First-principles data

compound & case & theory & mean in-plane stiffness (2D Young's modulus) [N/m] \\
\hline
MoTe2 & sheet & PBE & 76.67 \\
Al2 S4 Zn1 & free-standing 2D crystal & PBE+D3 & 117.9 \\